Simulation summary

Formula & Symmetry & Case & Method & Result \\
\hline
HgAg$_2$GeS$_4$ & I$\bar{4}$2m, no. 121 & -3% equibiaxial strain in (001) & HSE06 hybrid DFT & lattice strain perpendicular to the (001) planes 3.829 % \\
ordered Ta$_{0.5}$Nb$_{0.5}$Co$_2$Al$_3$ & I4/mmm, no. 139 & - & r2SCAN+SOC & near-Fermi-level density of states (DOS, window half-width ≈ 0.4 eV) 0.485 states/eV per atom \\